Computed values

2H-MoTe2, Sn_Te | r2SCAN+rVV10 with HSE06 band edges (remark: a charge may not be stable) | transition level above valence band (-1/-2): 0.97 eV | transition level below conduction band (-1/-2): 0.22 eV
titanium interstitial embedded in the layer of an unsupported 2H-WS2 monolayer | r2SCAN+rVV10 + spin-orbit coupling (remark: the same atoms are lower as another defect; such values missed their lab check) | transition level above valence band (+1/0): 0.01 eV | transition level below conduction band (+1/0): 1.70 eV | transition level relative to the vacuum level (+1/0): -5.71 eV | transition level above valence band (0/-1): 1.31 eV | transition level below conduction band (0/-1): 0.41 eV | transition level relative to the vacuum level (0/-1): -4.42 eV
diamond cubic Si, Ti_Si, net spin 0 μB at charge 0 and 1 μB at charge -1 | HSE06 hybrid DFT | transition level above valence band (0/-1): 0.95 eV | transition level below conduction band (0/-1): 0.19 eV [expt.: Si (Fd-3m): defect level above the valence band = 0.26 eV (for Ti, acceptor), defect level below the conduction band = 0.09 eV (single crystal, for Ti, acceptor, -/0, DLTS)]
wurtzite AlN, Os_Al, in its lowest form at each charge | r2SCAN meta-GGA (remark: not checked against measurements) | transition level above valence band (0/-1): 3.35 eV | pressure coefficient of the transition level's height above the valence band (0/-1): 10 meV/GPa | pressure coefficient of the transition level's depth below the conduction band (0/-1): 32 meV/GPa
wurtzite ZnO in P63mc, N_O, net spin 2 μB at charge +3 and 1 μB at charge +2 | r2SCAN meta-GGA (remark: one charge is never the lowest (negative U); one charge would lose its carrier to a band; this method missed its lab check) | transition level above valence band (+3/+2): -0.11 eV | transition level below conduction band (+3/+2): 1.36 eV
Cl adatom on freestanding monolayer 1T-ZrS2 | HSE06 hybrid DFT (remark: one charge is never the lowest in HSE06 (negative U); such values missed their lab check) | transition level above valence band (+1/0): 1.39 eV | transition level below conduction band (+1/0): 0.66 eV | transition level relative to the vacuum level (+1/0): -5.72 eV | transition level above valence band (0/-1): 0.51 eV | transition level below conduction band (0/-1): 1.54 eV | transition level relative to the vacuum level (0/-1): -6.60 eV
2H-WSe2, Au_i | DD-RSH-CAM (remark: a lower state may be missing; spin-orbit coupling matters here, and is left out; less sure for a partly filled d or f shell; a charge may not be stable; this method missed its lab check) | transition level above valence band (+1/0): 1.10 eV | transition level below conduction band (+1/0): 0.41 eV | transition level above valence band (0/-1): 1.29 eV | transition level below conduction band (0/-1): 0.22 eV
β-Si3N4 in P63/m, Ir on Si's site | DD-RSH-CAM (remark: spin-orbit coupling matters here, and is left out; less sure for a partly filled d or f shell) | transition level above valence band (+1/0): 2.13 eV | transition level below conduction band (+1/0): 4.75 eV | transition level above valence band (0/-1): 3.22 eV | transition level below conduction band (0/-1): 3.66 eV | transition level above valence band (-1/-2): 4.41 eV | transition level below conduction band (-1/-2): 2.47 eV
2H-MoSe2, As_i | DD-RSH-CAM (remark: a lower state may be missing; may be too deep; a charge may not be stable; this method missed its lab check) | transition level above valence band (+3/+2): 0.05 eV | transition level below conduction band (+3/+2): 1.34 eV
CuAu-I GaAlAs2, Pb_Al, an ordered alloy | r2SCAN with HSE06 band edges (remark: spin-orbit coupling matters here, and is left out; this method missed its lab check) | transition level above valence band (+1/0): 1.39 eV | transition level below conduction band (+1/0): 0.46 eV
monoclinic HfO2, F_O-v_O, on the O site with 4 Hf neighbours at a mean 2.20 Å and the O site with 3 Hf neighbours at a mean 2.08 Å, net spin 1 μB at charge 0 and 0 μB at charge -1 | HISS (remark: this method missed its lab check) | transition level above valence band (0/-1): 6.13 eV | transition level below conduction band (0/-1): 0.44 eV
interstitially incorporated Y in amorphous Si4O5N2, mean over cells' lowest sites | r2SCAN meta-GGA (remark: not checked against measurements; a learned potential made the glass; an electronic state is unsure) | transition level above valence band (+1/0): 2.48 eV
InGaZnO4 in P2/m, Mn_Ga, with its cations ordered, net spin 2 μB at charge +2 and 3 μB at charge +1 | DD-r2SCAN | transition level above valence band (+2/+1): 0.46 eV | transition level below conduction band (+2/+1): 3.63 eV
an extra Cu atom in amorphous InGaZnO4, mean over cells' lowest sites | DD-PBE0 on r2SCAN geometries (remark: not checked against measurements; a learned potential made the glass) | transition level above valence band (+2/+1): 2.50 eV
4H-SiC, Hf_C, on the 2b site with 4 Si neighbours at a mean 1.88 Å | DD-RSH-CAM (remark: spin-orbit coupling matters here, and is left out; less sure for a partly filled d or f shell) | transition level above valence band (0/-1): 3.05 eV | transition level below conduction band (0/-1): 0.29 eV
CuAu-type InGaAs2, In_As, net spin 1 μB at charge +1 and 0 μB at charge 0 | HSE06 hybrid DFT | transition level above valence band (+1/0): 0.20 eV | transition level below conduction band (+1/0): 0.43 eV
rhombohedral BaTiO3, Ga_Ti | DD-RSH-CAM (remark: a charge may not be stable; this method missed its lab check) | transition level above valence band (0/-1): 1.39 eV | transition level below conduction band (0/-1): 3.92 eV
B-Ta2O5 in C2/c, interstitial Pt | G₀W₀@r2SCAN + r2SCAN relaxation energies (remark: a lower state may be missing; spin-orbit coupling matters here, and is left out; less sure for a partly filled d or f shell; an unsure finite-size correction; the host's gap is unsure; not converged with the cell's size; not checked against measurements) | transition level above valence band (+4/+2): 2.50 eV
zinc-blende ZnSe, Al_i | DD-RSH-CAM (remark: a lower state may be missing; the guest may have taken a host atom's site; this method missed its lab check) | transition level above valence band (+2/+1): 1.75 eV | transition level below conduction band (+2/+1): 1.33 eV
ferroelectric orthorhombic ZrO2, Mo_Zr | G₀W₀@r2SCAN + r2SCAN relaxation energies (remark: less sure for a partly filled d or f shell; a charge may not be stable; the carriers may be the host's own; the host's gap may be too narrow; not converged with the cell's size; not checked against measurements) | transition level above valence band (-3/-4): 5.25 eV
F adatom on freestanding monolayer 1T-ZrSe2 | dielectric-dependent range-separated hybrid r2SCAN (remark: depends on the cell's size; the same atoms are lower as another defect; a charge is only barely stable; such values missed their lab check) | transition level above valence band (+1/0): 0.01 eV | transition level below conduction band (+1/0): 1.81 eV | transition level relative to the vacuum level (+1/0): -6.49 eV
rutile SnO2, Ga_Sn-v_O, in its lowest form at each charge | HSEsol (remark: its two charges lie on unlike sites or axes; not checked against measurements) | transition level above valence band (+2/+1): 0.01 eV | pressure coefficient of the transition level's height above the valence band (+2/+1): -9 meV/GPa | pressure coefficient of the transition level's depth below the conduction band (+2/+1): 63 meV/GPa
substitutional Zn on the Ge site in a freestanding puckered GeSe monolayer | dielectric-dependent range-separated hybrid r2SCAN (remark: such values missed their lab check) | transition level above valence band (0/-1): 2.16 eV | transition level below conduction band (0/-1): 0.49 eV | transition level relative to the vacuum level (0/-1): -3.35 eV
HfZrO4 in P-1, B on O's site, an ordered alloy, on the 2i site with 1 Hf + 2 Zr + 1 O neighbours at a mean 2.20 Å | r2SCAN with HSE06 band edges (remark: an unsure finite-size correction; the host's gap may be too narrow) | transition level above valence band (+5/+3): 3.01 eV | transition level below conduction band (+5/+3): 2.37 eV